First-principles data

TaSi2 (10-11) (P6_422), outer planes as cut: Ta/TaSi/Si/Si at depths of 0.0/0.6/1.1/1.7 Å; rev-vdW-DF2 (remark: not checked against measurements); vacuum work function: 3.96 eV; vs lab value: TaSi2 (P6222): work function = 4.71 eV (298 K)
the gas-phase dissociation Ni(acac) → Ni + acac, acac: acetylacetonato; r²SCAN-D4//ωB97X-D3(BJ) (remark: not checked against measurements; an electronic state is unsure); ΔE_diss(0 K): 4.12 eV
gaseous SiF2(NEtMe), name: (ethylmethylamido)difluorosilicon; ωB97X-D3(BJ); r(Si-F) (center to ligand): 1.605 angstrom; interatomic distance d(Si-N): 1.701 angstrom; angle F-Si-F: 108 °; angle F-Si-N: 108 °
amorphous In-Ga-Zn oxide (In:Ga:Zn = 1:3:2), O atom (bonded to 2 In and 1 Ga at 1.80 to 2.20 Å), defect-free, quenched sample 5; r²SCAN with semicore states (remark: such values missed their lab check; a learned potential made the glass); ¹⁷O C_Q: 4.29 MHz
an isolated pair of neutral N and Se atoms, lowest electronic state found, relative to the separate atoms; scalar-relativistic CCSD(T) (remark: not checked against measurements); pair potential V(r) at r = 1 Å: 34.77 eV; pair potential V(r) at r = 1.1 Å: 17.69 eV; pair potential V(r) at r = 1.2 Å: 7.558 eV; pair potential V(r) at r = 1.3 Å: 1.752 eV; pair potential V(r) at r = 1.4 Å: -1.394 eV; pair potential V(r) at r = 1.5 Å: -2.890 eV
otherwise clean GaAs(111)B-2×2, reaction CH3* → CH3(g) (desorption of a radical) at a surface As adatom, with a bare neighbouring As atom, 1.66 nm² surface cell; rev-vdW-DF2//r²SCAN+rVV10 (remark: not checked against measurements); desorption reaction energy: 0.94 eV
amorphous Al2O3 with 7.2×10¹⁴ OH/cm², SnCl4 adsorbed, A = 1.11 nm² per cell; optB88-vdW//r²SCAN+rVV10 (remark: not checked against measurements; one patch of a glass that a learned potential made; the slab has a lower form); adsorption energy for molecular (undissociated) adsorption, negative if favourable: -1.49 eV
indium zinc oxide (amorphous, 1 In per 5 Zn), O atom (bonded to 1 In and 3 Zn; 3.64 Å from the defect) at interstitial H (charge +1; as a hydroxyl; nearest metals Zn at 2.3 Å, Zn at 2.4 Å, Zn at 2.4 Å, Zn at 2.5 Å and Zn at 2.9 Å); HSE06 on r²SCAN geometries (remark: such values missed their lab check; a learned potential made the glass; includes a lasting rearrangement of the glass); ¹⁷O C_Q: 1.73 MHz